Computed values

## gaseous ZnCl(hfac), name: chloro(hexafluoroacetylacetonato)zinc
binary-encounter-Bethe (BEB) theory on G0W0 levels//ωB97X-D3(BJ) results
remark: not checked against measurements
100 eV total electron ionisation (EI) cross-section: 22.9 Å²
200 eV total electron ionisation (EI) cross-section: 20.6 Å²
500 eV total electron ionisation (EI) cross-section: 13.6 Å²
1000 eV total electron ionisation (EI) cross-section: 8.69 Å²

## gaseous SiF3(hfac), name: trifluoro(hexafluoroacetylacetonato)silane
binary-encounter-Bethe (BEB) theory on G0W0 levels//ωB97X-D3(BJ) results
remark: not checked against measurements
100 eV total electron ionisation (EI) cross-section: 22.6 Å²
200 eV total electron ionisation (EI) cross-section: 20.6 Å²
500 eV total electron ionisation (EI) cross-section: 13.5 Å²
1000 eV total electron ionisation (EI) cross-section: 8.61 Å²

## gaseous GeH2Br2, name: dibromogermane
binary-encounter-Bethe (BEB) theory on G0W0 levels//ωB97X-D3(BJ) results
remark: not checked against measurements
100 eV total electron ionisation (EI) cross-section: 11.7 Å²
200 eV total electron ionisation (EI) cross-section: 8.62 Å²
500 eV total electron ionisation (EI) cross-section: 4.77 Å²
1000 eV total electron ionisation (EI) cross-section: 2.82 Å²

## gaseous HfCl4(PH3), name: tetrachloro(phosphine)hafnium
binary-encounter-Bethe (BEB) theory on G0W0 levels//ωB97X-D3(BJ) results
remark: not checked against measurements
100 eV total electron ionisation (EI) cross-section: 21.5 Å²
200 eV total electron ionisation (EI) cross-section: 16.4 Å²
500 eV total electron ionisation (EI) cross-section: 9.33 Å²
1000 eV total electron ionisation (EI) cross-section: 5.58 Å²

## gaseous HfF4(C2H4), name: (ethylene)tetrafluorohafnium
binary-encounter-Bethe (BEB) theory on G0W0 levels//ωB97X-D3(BJ) results
remark: not checked against measurements
100 eV total electron ionisation (EI) cross-section: 13.2 Å²
200 eV total electron ionisation (EI) cross-section: 11.7 Å²
500 eV total electron ionisation (EI) cross-section: 7.46 Å²
1000 eV total electron ionisation (EI) cross-section: 4.69 Å²

## gaseous ZrCl3(OEt), name: trichloro(ethoxo)zirconium
binary-encounter-Bethe (BEB) theory on G0W0 levels//ωB97X-D3(BJ) results
remark: not checked against measurements
100 eV total electron ionisation (EI) cross-section: 20.9 Å²
200 eV total electron ionisation (EI) cross-section: 16.5 Å²
500 eV total electron ionisation (EI) cross-section: 9.63 Å²
1000 eV total electron ionisation (EI) cross-section: 5.82 Å²

## gaseous RhF2Cl, name: chlorodifluororhodium
binary-encounter-Bethe (BEB) theory on G0W0 levels//ωB97X-D3(BJ) results
remark: not checked against measurements
100 eV total electron ionisation (EI) cross-section: 10.7 Å²
200 eV total electron ionisation (EI) cross-section: 9.17 Å²
500 eV total electron ionisation (EI) cross-section: 5.77 Å²
1000 eV total electron ionisation (EI) cross-section: 3.60 Å²

## gaseous ZnClI, name: chloroiodozinc
binary-encounter-Bethe (BEB) theory on G0W0 levels//ωB97X-D3(BJ) results
remark: not checked against measurements
100 eV total electron ionisation (EI) cross-section: 10.8 Å²
200 eV total electron ionisation (EI) cross-section: 8.52 Å²
500 eV total electron ionisation (EI) cross-section: 5.16 Å²
1000 eV total electron ionisation (EI) cross-section: 3.22 Å²

## gaseous GaCl2(OtBu), name: (tert-butoxo)dichlorogallium
binary-encounter-Bethe (BEB) theory on G0W0 levels//ωB97X-D3(BJ) results
remark: not checked against measurements
100 eV total electron ionisation (EI) cross-section: 21.5 Å²
200 eV total electron ionisation (EI) cross-section: 17.4 Å²
500 eV total electron ionisation (EI) cross-section: 10.5 Å²
1000 eV total electron ionisation (EI) cross-section: 6.46 Å²

## gaseous ZrF4(PMe3), name: tetrafluoro(trimethylphosphine)zirconium
binary-encounter-Bethe (BEB) theory on G0W0 levels//ωB97X-D3(BJ) results
remark: not checked against measurements
100 eV total electron ionisation (EI) cross-section: 20.8 Å²
200 eV total electron ionisation (EI) cross-section: 17.5 Å²
500 eV total electron ionisation (EI) cross-section: 10.8 Å²
1000 eV total electron ionisation (EI) cross-section: 6.69 Å²

## gaseous CoBr3, name: cobalt tribromide
binary-encounter-Bethe (BEB) theory on G0W0 levels//ωB97X-D3(BJ) results
remark: not checked against measurements
100 eV total electron ionisation (EI) cross-section: 14.7 Å²
200 eV total electron ionisation (EI) cross-section: 11.6 Å²
500 eV total electron ionisation (EI) cross-section: 6.91 Å²
1000 eV total electron ionisation (EI) cross-section: 4.23 Å²

## gaseous P(CF3), name: (trifluoromethyl)phosphorus
binary-encounter-Bethe (BEB) theory on G0W0 levels//ωB97X-D3(BJ) results
remark: not checked against measurements
100 eV total electron ionisation (EI) cross-section: 8.14 Å²
200 eV total electron ionisation (EI) cross-section: 7.07 Å²
500 eV total electron ionisation (EI) cross-section: 4.49 Å²
1000 eV total electron ionisation (EI) cross-section: 2.82 Å²

## gaseous GeCl3I, name: trichloroiodogermane
binary-encounter-Bethe (BEB) theory on G0W0 levels//ωB97X-D3(BJ) results
remark: not checked against measurements
100 eV total electron ionisation (EI) cross-section: 16.9 Å²
200 eV total electron ionisation (EI) cross-section: 12.7 Å²
500 eV total electron ionisation (EI) cross-section: 7.12 Å²
1000 eV total electron ionisation (EI) cross-section: 4.23 Å²

## gaseous GeH3Me, name: methylgermane
binary-encounter-Bethe (BEB) theory on G0W0 levels//ωB97X-D3(BJ) results
remark: not checked against measurements
100 eV total electron ionisation (EI) cross-section: 7.53 Å²
200 eV total electron ionisation (EI) cross-section: 5.66 Å²
500 eV total electron ionisation (EI) cross-section: 3.17 Å²
1000 eV total electron ionisation (EI) cross-section: 1.89 Å²

## gaseous Ge(CH2SiMe3)Cl3, name: trichloro(trimethylsilylmethyl)germane
binary-encounter-Bethe (BEB) theory on G0W0 levels//ωB97X-D3(BJ) results
remark: not checked against measurements
100 eV total electron ionisation (EI) cross-section: 27.6 Å²
200 eV total electron ionisation (EI) cross-section: 21.1 Å²
500 eV total electron ionisation (EI) cross-section: 12.1 Å²
1000 eV total electron ionisation (EI) cross-section: 7.21 Å²

## gaseous SnF(OH), name: fluoro(hydroxo)tin
binary-encounter-Bethe (BEB) theory on G0W0 levels//ωB97X-D3(BJ) results
remark: not checked against measurements
100 eV total electron ionisation (EI) cross-section: 6.87 Å²
200 eV total electron ionisation (EI) cross-section: 5.72 Å²
500 eV total electron ionisation (EI) cross-section: 3.50 Å²
1000 eV total electron ionisation (EI) cross-section: 2.16 Å²

## gaseous SiCl3(acac), name: (acetylacetonato)trichlorosilane
binary-encounter-Bethe (BEB) theory on G0W0 levels//ωB97X-D3(BJ) results
remark: not checked against measurements
100 eV total electron ionisation (EI) cross-section: 27.4 Å²
200 eV total electron ionisation (EI) cross-section: 21.7 Å²
500 eV total electron ionisation (EI) cross-section: 12.7 Å²
1000 eV total electron ionisation (EI) cross-section: 7.68 Å²

## gaseous NbCl5, name: niobium pentachloride
binary-encounter-Bethe (BEB) theory on G0W0 levels//ωB97X-D3(BJ) results
remark: not checked against measurements
100 eV total electron ionisation (EI) cross-section: 20.3 Å²
200 eV total electron ionisation (EI) cross-section: 15.7 Å²
500 eV total electron ionisation (EI) cross-section: 9.03 Å²
1000 eV total electron ionisation (EI) cross-section: 5.42 Å²

## gaseous AlH2Et, name: ethyldihydridoaluminium
binary-encounter-Bethe (BEB) theory on G0W0 levels//ωB97X-D3(BJ) results
remark: not checked against measurements
100 eV total electron ionisation (EI) cross-section: 9.69 Å²
200 eV total electron ionisation (EI) cross-section: 7.33 Å²
500 eV total electron ionisation (EI) cross-section: 4.14 Å²
1000 eV total electron ionisation (EI) cross-section: 2.47 Å²

## gaseous BF(OH2), name: aquafluoroboron
binary-encounter-Bethe (BEB) theory on G0W0 levels//ωB97X-D3(BJ) results
remark: not checked against measurements
100 eV total electron ionisation (EI) cross-section: 5.48 Å²
200 eV total electron ionisation (EI) cross-section: 4.67 Å²
500 eV total electron ionisation (EI) cross-section: 2.92 Å²
1000 eV total electron ionisation (EI) cross-section: 1.82 Å²

## gaseous SiCl3(OSiMe3), name: trichloro(trimethylsiloxy)silane
binary-encounter-Bethe (BEB) theory on G0W0 levels//ωB97X-D3(BJ) results
remark: not checked against measurements
100 eV total electron ionisation (EI) cross-section: 25.5 Å²
200 eV total electron ionisation (EI) cross-section: 19.9 Å²
500 eV total electron ionisation (EI) cross-section: 11.5 Å²
1000 eV total electron ionisation (EI) cross-section: 6.91 Å²

## gaseous Ge(CH2tBu)Cl3, name: trichloro(neopentyl)germane
binary-encounter-Bethe (BEB) theory on G0W0 levels//ωB97X-D3(BJ) results
remark: not checked against measurements
100 eV total electron ionisation (EI) cross-section: 26.3 Å²
200 eV total electron ionisation (EI) cross-section: 20.3 Å²
500 eV total electron ionisation (EI) cross-section: 11.7 Å²
1000 eV total electron ionisation (EI) cross-section: 7.01 Å²

## gaseous AlH3(AsH3), name: (arsine)trihydridoaluminium
binary-encounter-Bethe (BEB) theory on G0W0 levels//ωB97X-D3(BJ) results
remark: not checked against measurements
100 eV total electron ionisation (EI) cross-section: 9.01 Å²
200 eV total electron ionisation (EI) cross-section: 6.51 Å²
500 eV total electron ionisation (EI) cross-section: 3.55 Å²
1000 eV total electron ionisation (EI) cross-section: 2.09 Å²